amorphous SiO₂ with 4.1 OH/nm², reaction O-H* + MoCl5 → O-MoCl4* + HCl at a full inhibitor layer of benzotriazole (bound by benzotriazole + OH* → C6H4N3* + H2O; 2.1 per nm²), less one molecule per cell,, 1.45 nm² surface unit cell, gas-phase pressure of 10 Pa
functional: transition-state theory on r²SCAN+rVV10
remark: not checked against measurements; one patch of a glass that a learned potential made; the reference layer relaxed to a lower form; the slab has a lower form; with estimated vibrations
log10 of the first-order rate constant for desorption of the gaseous product in s⁻¹ at 400 °C: 12.8
log10 of the probability of reaction per gas-surface collision at 400 °C: -3.6

amorphous HfO₂ with 6.7 OH/nm², reaction C3H7Cl2OSi* + H2O → C3H8Cl2OSi + OH* at a full inhibitor layer of trichloro(propyl)silane (bound by Si(nPr)Cl3 + H* → SiC3H7Cl2* + HCl; 2.5 per nm²), 1.19 nm² surface unit cell, gas-phase pressure of 10 Pa
functional: transition-state theory on r²SCAN+rVV10
remark: this method missed its lab check on layers' densities and losses; one patch of a glass that a learned potential made
log10 of the first-order rate constant for desorption of the gaseous product in s⁻¹ at 250 °C: 11.4
log10 of the probability of reaction per gas-surface collision at 250 °C: -6.8

a-TiO₂ (4.1 OH/nm²) bearing O-MoO₂Cl* from O-H* + MoO₂Cl₂ → O-MoO₂Cl* + HCl, reaction MoO2Cl* + H2 → MoHO2* + HCl, 1.46 nm² surface unit cell, gas-phase pressure of 10 Pa
functional: transition-state theory on r²SCAN+rVV10
remark: not checked against measurements; one patch of a glass that a learned potential made; the precursor's own reaction is doubtful
log10 of the first-order rate constant for desorption of the gaseous product in s⁻¹ at 250 °C: 11.5
log10 of the probability of reaction per gas-surface collision at 250 °C: -15.0

m-ZrO₂(1̄11) hydroxylated with 4.5 bridging OH nm⁻², reaction O-H* + HfCpCl3 → O-HfCl3* + CpH (HfCpCl3 = trichloro(cyclopentadienyl)hafnium), 1.33 nm² surface unit cell, gas-phase pressure of 10 Pa
functional: transition-state theory on ωB97M-V//r²SCAN+rVV10
remark: not checked against measurements
log10 of the first-order rate constant for desorption of the gaseous product in s⁻¹ at 250 °C: 12.4

amorphous WO3 with 4.1 OH per nm² (a model of tungsten's native oxide), reaction [C4H9S]* + MoO2Cl2 → Cl* + [C4H9S]MoO2Cl at a full inhibitor layer of butanethiol (bound by BuSH + OH* → C4H9S* + H2O; 4.1 per nm²), 1.46 nm² cell, gas at 10 Pa
functional: transition-state theory on HSE06-D3(BJ)//r²SCAN+rVV10
remark: not checked against measurements; one patch of a glass that a learned potential made; the separated products may be too high; with estimated vibrations
log10 of the first-order rate constant for desorption of the gaseous product in s⁻¹ at 400 °C: 11.7

amorphous Si3N4 with 4.3 NH2 and 4.3 NH per nm², reaction N-H* + SiMe2(nBu)(NMe2) → N-SiMe2(nBu)* + HNMe2 (SiMe2(nBu)(NMe2) = butyl(dimethylamino)dimethylsilane), 2.33 nm² cell, gas at 10 Pa
functional: transition-state theory on optB88-vdW//r²SCAN+rVV10
remark: not checked against measurements; its edge-sharing tetrahedra may be unusually reactive; one patch of a glass that a learned potential made; the slab has a lower form
log10 of the first-order rate constant for desorption of the gaseous product in s⁻¹ at 250 °C: 13.0

(2×1)-reconstructed Si₀.₅Ge₀.₅(100) with each dimer atom capped by one H, reaction Ge-H* + Ge2H6 → Ge-GeH2(GeH3)* + H2, 1.22 nm² surface unit cell, gas-phase pressure of 10 Pa
functional: transition-state theory on rev-vdW-DF2//r²SCAN+rVV10
remark: not checked against measurements; one random arrangement of the alloy
log10 of the first-order rate constant for desorption of the gaseous product in s⁻¹ at 250 °C: 12.6

H-passivated Si(110) with a single H bonded to every outermost Si atom, reaction Si-H* + SiMe3(NMe2) → Si-SiMe3* + HNMe2 (SiMe3(NMe2) = (dimethylamino)trimethylsilane), 1.25 nm² surface unit cell, gas-phase pressure of 10 Pa
functional: transition-state theory on ωB97M-V//r²SCAN+rVV10
remark: not checked against measurements
log10 of the first-order rate constant for desorption of the gaseous product in s⁻¹ at 250 °C: 12.9

clean ruthenium (0001) surface, reaction C2H5O* → C2H4O + H* at a full inhibitor layer of ethanol (bound by EtOH → C2H5O* + ½ H2; 5.7 per nm²), 1.57 nm² periodic slab model
functional: transition-state theory on r²SCAN+rVV10
remark: this method missed its lab check on layers' densities and losses
log10 of the first-order rate constant for desorption of the gaseous product in s⁻¹ at 250 °C: 6.1

amorphous Al₂O₃ with 7.2 OH/nm², reaction C2H5O* + H* → EtOH at a full inhibitor layer of ethanol (bound by EtOH + OH* → C2H5O* + H2O; 5.4 per nm²), 1.11 nm² periodic slab model
functional: transition-state theory on r²SCAN+rVV10
remark: this method missed its lab check on layers' densities and losses; one patch of a glass that a learned potential made; the slab has a lower form
log10 of the first-order rate constant for desorption of the gaseous product in s⁻¹ at 250 °C: 9.8

clean molybdenum (110) surface, reaction C2H3O* + H2 → C2H4O + H* at a full inhibitor layer of acetic acid (bound by AcOH → C2H3O* + O* + ½ H2; 3.9 per nm²), 1.54 nm² surface unit cell, gas-phase pressure of 10 Pa
functional: transition-state theory on r²SCAN+rVV10
remark: this method missed its lab check on layers' densities and losses
log10 of the first-order rate constant for desorption of the gaseous product in s⁻¹ at 250 °C: 4.8
log10 of the probability of reaction per gas-surface collision at 250 °C: -8.5

clean copper (111) surface, reaction C2H5O* + H2 → EtOH + H* at a full inhibitor layer of ethanol (bound by EtOH → C2H5O* + ½ H2; 4.7 per nm²), 1.48 nm² surface unit cell, gas-phase pressure of 10 Pa
functional: transition-state theory on r²SCAN+rVV10
remark: this method missed its lab check on layers' densities and losses
log10 of the first-order rate constant for desorption of the gaseous product in s⁻¹ at 250 °C: 11.1
log10 of the probability of reaction per gas-surface collision at 250 °C: -6.6

clean tungsten (110) surface, reaction [C2H6N]* + HfCp2Me2 → Me* + [C2H6N]Hf(C5H5)2Me (HfCp2Me2 = bis(cyclopentadienyl)dimethylhafnium) at a full inhibitor layer of bis(dimethylamino)dimethylsilane (bound by SiMe2(NMe2)2 → SiC4H12N* + C2H6N*; 1.3 per nm²), 1.48 nm² surface unit cell, gas-phase pressure of 10 Pa
functional: transition-state theory on r²SCAN+rVV10
remark: not checked against measurements; with estimated vibrations
log10 of the first-order rate constant for desorption of the gaseous product in s⁻¹ at 250 °C: 11.6
log10 of the probability of reaction per gas-surface collision at 250 °C: -19.5